DFT results

InGa5Bi6 (P3m1), (0001) in-plane biaxial strain of -2%; PET-OMAD-S (machine-learned potential) (remark: without LO-TO splitting); maximum zone-center phonon frequency (no LO-TO splitting) 178 1/cm
Ba2Mg2P2O (I4/mmm); hybrid DFT (HSE06); B0 45 GPa